We ran binary-encounter-Bethe (BEB) theory on G0W0 levels//ωB97X-D3(BJ) on gaseous IrMe(CO)4 (name: tetracarbonyl(methyl)iridium) (remark: not checked against measurements) and found that its maximum total electron-impact ionization cross section is 21.3 Å² and its electron energy at the ionization cross section maximum is 84 eV.